formula & space group & method & total magnetic moment per atom [μ_B/atom] \\
\hline
SrP & P$\bar{6}$2m & DFT-r2SCAN & 0.00 \\
OsRuTi$_{2}$ & Fm$\bar{3}$m & DFT-r2SCAN & 0.00 \\